At the GGA-PBEsol level, a (1 0 0)-oriented surface of RbK2NbO4 (space group I-42m) (8.9 Å thick film) shows an E_surf of 0.48 J m⁻².
According to GGA-PBEsol, a (11-20)-oriented surface of ordered In0.75Al0.25Sb (space group P3m1) (11.3 Å thick film) has an E_surf of 0.39 J m⁻².
At the MS-B86bl level, a (0 0 1)-oriented surface of Sc3Se2S (space group Immm) (11.4 Å thick film) (remark: doubtful: it includes the strain energy of another functional's geometry) shows an E_surf of 0.58 J m⁻².
According to r2SCAN+D3(BJ), a (1 0 0)-oriented surface of Cu2Ge3O8 (space group C2/m) (9.6 Å thick film) (remark: not the ground state; doubtful: it includes the strain energy of another functional's geometry) has an E_surf of 0.85 J m⁻².
At the MACE-MPA-0 (machine-learned potential) level, a (0 1 0)-oriented surface of Sn6AsTe3S2 (space group C2/m) (6.4 Å thick film) shows an E_surf of 0.34 J m⁻².
At the GGA-PBEsol level, a (1 0 0)-oriented surface of NbW2 (space group Cmmm) (9.5 Å thick film) shows an E_surf of 3.91 J m⁻².
According to HISS, the (100) surface of TaB2 (space group I41/amd) (7.9 Å film) (remark: doubtful: it includes the strain energy of another functional's geometry) has an E_surf of 2.71 J m⁻².
At the rev-vdW-DF2 level, a (10-10)-oriented surface of Ti2C (space group P-3m1) (10.5 Å thick film) (remark: doubtful: it includes the strain energy of another functional's geometry) shows an E_surf of 2.72 J m⁻².
At the MS-PBEl level, a (11-20)-oriented surface of CdSnAsSb (space group R3m) (8.9 Å thick film) (remark: doubtful: it includes the strain energy of another functional's geometry) shows an E_surf of 0.39 J m⁻².
According to r²SCAN, a (11-20)-oriented surface of Au2GeSb (space group R-3m) (4.0 Å thick film) has an E_surf of 0.64 J m⁻².
According to r²SCAN, a (11-20)-oriented surface of Sr2PdZn (space group R3m) (6.6 Å thick film) has an E_surf of 0.66 J m⁻².
According to SevenNet-0 (machine-learned potential), a (1 0 0)-oriented surface of KEuPdO3 (space group C2/m) (12.6 Å thick film) has an E_surf of 0.49 J m⁻².
At the PET-OMAD-S (machine-learned potential) level, a (11-20)-oriented surface of MgGa (space group P-6m2) (9.5 Å thick film) shows an E_surf of 0.66 J m⁻².
At the GGA-PBEsol level, a (1 1 0)-oriented surface of VSnS4 (space group Imma) (4.9 Å thick film) shows an E_surf of 0.25 J m⁻².
According to r2SCAN+rVV10, a (0 1 0)-oriented surface of MnPt2Zn8 (space group Immm) (10.5 Å thick film) (remark: not the ground state) has an E_surf of 1.19 J m⁻².
At the r²SCAN level, a (0 0 1)-oriented surface of Hf2TiC2 (space group C2/m) (11.7 Å thick film) shows an E_surf of 2.17 J m⁻².
At the HSE level, a (0 0 1)-oriented surface of cubic V4GaSe8 (15.1 Å thick film) (remark: doubtful: it includes the strain energy of another functional's geometry) shows an E_surf of 0.05 J m⁻².
At the GGA-PBEsol level, a (11-20)-oriented surface of CaPtGa (space group P-6m2) (6.4 Å thick film) shows an E_surf of 1.21 J m⁻².
At the r²SCAN level, a (0 1 0)-oriented surface of Ti3Se (space group Cmcm) (4.7 Å thick film) shows an E_surf of 1.99 J m⁻².
According to HSE, a (0 1 0)-oriented surface of Sc3P2 (space group Pnma) (3.7 Å thick film) (remark: doubtful: it includes the strain energy of another functional's geometry) has an E_surf of 1.61 J m⁻².
According to HSE, a (1 1 0)-oriented surface of MnPd3Al4 (space group P4/mmm) (6.3 Å thick film) (remark: doubtful: it includes the strain energy of another functional's geometry) has an E_surf of 1.20 J m⁻².
According to SG4, the (100) surface of TiNbMo4 (space group Cmmm) (8.9 Å film) (remark: doubtful: it includes the strain energy of another functional's geometry) has an E_surf of 2.93 J m⁻².
According to r²SCAN, a (11-20)-oriented surface of Pb2SnSSe2 (space group P-3m1) (8.5 Å thick film) has an E_surf of 0.24 J m⁻².
According to HSE, the (10-10) surface of TeO3 (space group R-3c) (7.2 Å film) has an E_surf of 1.36 J m⁻².